- tetragonal Zn2SSe (space group I-42m): DFT-PBEsol lattice constant a 5.494 Å, lattice constant c 21.95 Å
- (100) orthorhombic PdNiGe2 surface (space group Pmn21), 3.6 Å film: PW91 density of states within about 0.2 eV of the Fermi level 0.586 states/eV per atom
- Cd2SnGeO6 (space group R3): DFT-PBEsol energy of formation -1.48 eV/atom
- (11-20) trigonal MgZnO2 surface (space group P3m1), 8.2 Å film: DFT (LDA) electron affinity 4.07 eV